Calculations on ordered CdSe0.2S0.8 (Cmc21) (wavelength: 850, thickness: 600, diameter: 5, bias: 1.2, gap: HSE06, bands: hse06) with a photodiode's simulation (drift-diffusion, with HSE06's gap and carriers and r2SCAN+rVV10's spectrum) yield a quantum efficiency at a wavelength of 850 nm of 0.00 % and a product of 3 dB bandwidth and QE of 0.00 GHz.